{"compound": "bare W(110)", "system": "reaction [C3H9O3Si]* + HfCp(NMe2)3 → NMe2* + [C3H9O3Si]Hf(C5H5)(NMe2)2* (HfCp(NMe2)3 = (cyclopentadienyl)tris(dimethylamido)hafnium) at a full inhibitor layer of trimethoxy(phenyl)silane (bound by SiPh(OMe)3 → SiC9H13O3* + ½ H2; 1.3 per nm²), 1.48 nm² cell", "method": "r2SCAN+rVV10", "remark": "not checked against measurements", "transition-state energy relative to the separated reactants [eV]": 1.23, "barrier height measured from the adsorbed state [eV]": 2.41}